Compound  Symmetry  Theory  Result
tetragonal TiCrAg  P4/nmm, No. 129  DFT-r2SCAN  Ti 3d electron count per atom (filled states) 2.9; occupied Ti 3d band centre relative to EF -1.59 eV; Cr 3d electron count per atom (filled states) 5.1; occupied Cr 3d band centre relative to EF -2.16 eV; Ag 4d electron count per atom (filled states) 9.8; occupied Ag 4d band centre relative to EF -5.18 eV
hexagonal Y₃PdZn₃Ge₂  P6̄2m, No. 189  DFT-r2SCAN  Y 4d electron count per atom (filled states) 2.3; occupied Y 4d band centre relative to EF -2.38 eV; Pd 4d electron count per atom (filled states) 9.4; occupied Pd 4d band centre relative to EF -3.31 eV; Zn 3d electron count per atom (filled states) 10; occupied Zn 3d band centre relative to EF -7.30 eV